- a-Ga-Zn-O (cation ratio Ga:Zn = 1:5), O atom (bonded to 4 Zn; 3.72 Å from the defect) at an O vacancy (charge 0; the missing O was bonded to 2 Ga and 1 Zn; nearest metals Ga at 1.6 Å, Ga at 1.8 Å, Zn at 2.5 Å, Zn at 3.0 Å and Zn at 3.4 Å): LAK on r2SCAN geometries (remark: such values missed their lab check; a learned potential made the glass) electric quadrupole coupling constant C_Q of the O-17 nucleus -1.75 MHz
- 4H-carborundum, Pb substitutional on C, 4H polytype, C(h) site, q = 0: HSE06 (partly with r2SCAN force constants) + T-matrix (remark: not checked against measurements; from a small supercell, whose images affect the defect strongly) ν_res, lowest resonant scattering frequency of phonons, sharp or broad, from phase shifts 3.0 THz